Computed values

| compound | space group | case | functional | remark | result |
|---|---|---|---|---|---|
| KAgC$_{2}$ | P4$_{2}$/mmc | - | HSE06 hybrid DFT | - | m$_{e}$* 0.42 m₀ |
| ZrCo$_{2}$Al | Pm-3m | - | r2SCAN meta-GGA | - | formation energy -0.39 eV per atom |
| Sn$_{3}$CuAg$_{2}$ | R-3c | - | AM05 | doubtful: it includes the strain energy of another functional's geometry | formation energy 0.02 eV per atom |
| Rb2RuCl5Br | I4mm | - | r2SCAN meta-GGA | - | largest on-site spin moment 1.433 μ_B |
| Rb$_{3}$AuSn$_{4}$ | Pmmn | substitutional Ni impurity at the Au site, substitution level 1/4 | r2SCAN meta-GGA | - | total spin moment m$_{s}$ of the cell 0.996 μ_B; largest on-site spin moment 0.565 μ_B |
| Y$_{2}$CrMnO$_{6}$(010) slab | P2$_{1}$/c | 5.6 Å thin film | HSE06 hybrid DFT | not the ground state | electron affinity (EA) 2.91 eV |
| β-NaFeO2-type zinc germanium nitride | - | substitutional W impurity at the Ge site, substitution level 1/8 | AM05 | - | total spin moment m$_{s}$ of the cell 1.925 μ_B; largest on-site spin moment 1.359 μ_B |
| CaPd$_{4}$Ge$_{2}$ | P4$_{2}$/mnm | - | PET-OMat-S (machine-learned potential) | - | formation energy -0.67 eV per atom |
| Si$_{7}$C$_{3}$Ge$_{4}$ | Cm | neutral antisite Ge on the Si sublattice (site 3 of 7), 42-atom supercell, referenced to the pure elements | HSE06 hybrid DFT | doubtful: it includes the strain energy of another functional's geometry | E$_{form}$ 0.36 eV |
| silver thiophosphate | Pmn2$_{1}$ | substitutional In impurity at the Ag site (site 1 of 2), substitution level 1/12 | GGA-PBEsol | - | energy of substitution 0.08 eV |
| CaLa3Pt2 | Pmc21 | (110) surface, 13.0 Å film | r2SCAN meta-GGA | - | average DOS within approximately ±0.2 eV of the Fermi level 0.936 states/eV per atom |
| Be$_{2}$AsN$_{3}$ | Cmc2$_{1}$ | - | HSE06 hybrid DFT | - | volume per atom 8.5 Å³/atom |